| compound | space group | case | functional | electronic band gap used (HSE06 hybrid functional, spin-orbit effects included) [eV] |
|---|---|---|---|---|
| In₂Te₂S | Cc, no. 9 | - | r2SCAN's bands fitted to HSE06's (with spin-orbit coupling) | 1.79 |
| CaZn₂Te₃ | Cc, no. 9 | - | r2SCAN's bands fitted to HSE06's (with spin-orbit coupling) | 2.23 |
| AgZnInS₃ | Cm, no. 8 | - | r2SCAN's bands fitted to HSE06's (with spin-orbit coupling) | 1.56 |
| CaZn₂As₂ | P-3m1, no. 164 | - | r2SCAN's bands fitted to HSE06's (with spin-orbit coupling) | 1.13 |
| Al2SiSe | I-42d | - | r2SCAN's bands fitted to HSE06's (with spin-orbit coupling) | 1.77 |
| wurtzite LaN | P63mc | - | r2SCAN's bands fitted to HSE06's (with spin-orbit coupling) | 2.16 |
| Mg3In2Se6 | R-3m | temperature: 900, bands: hse06, carriers: electrons, doping: 19 | r2SCAN's bands fitted to HSE06's (with spin-orbit coupling) | 1.44 |
| hexagonal GaTe | - | - | r2SCAN's bands fitted to HSE06's (with spin-orbit coupling) | 0.48 |